Simulation summary

compound & case & theory & remark & result \\
\hline
α-cristobalite SiO2(101) with 4.9 single silanols per nm² & band of the torsion of OH bonded to Si (mixed with the motion of the slab's own bonds; the highest in wavenumber of 3 such; one mode per cell) at the reacting site after the step Si-O-H* + HfCl4 → Si-O-HfCl3* + HCl (earlier: SiCl4 binds at O-H and loses Cl as HCl, then H2O replaces the grafted group's Cl with OH, releasing HCl (three times)), 1.6 nm² cell & rev-vdW-DF2 & not checked against measurements; the product may have lower forms; less sure, as it couples to atoms that were held & infrared intensity per cell for polarization perpendicular to the surface 18 km/mol \\
β-Si3N4(0001) with 6.0 NH2 and 6.0 NH per nm² & band of the scissor of NH2 bonded to Hf (2 modes per cell) at the reacting site after the step N-Hf(NH2)(NEtMe)2* + NH3 → N-Hf(NH2)2(NEtMe)* + HNEtMe (earlier: Hf(NEtMe)4 binds at N-H and loses NEtMe as HNEtMe, then NH3 replaces the grafted group's NEtMe with NH2, releasing HNEtMe), 1.5 nm² cell & DFT (PBEsol) & not checked against measurements; the product may have lower forms; rough, from few k-points & total in-plane IR intensity per cell (both components added) 45 km/mol \\
clean Si(001)-2×1 & band of the bend of SiH bonded to two Cl and Ge (the higher in wavenumber of 2 such; one mode per cell) at the reacting site after the step SiH2Cl2(g) → SiHCl2* + H* (at neighbouring atoms of two dimers in one row (bare Ge and bare Ge)), 2.4 nm² cell & r2SCAN+rVV10 & not checked against measurements; the product may have lower forms & infrared intensity per cell for polarization perpendicular to the surface 9.9 km/mol \\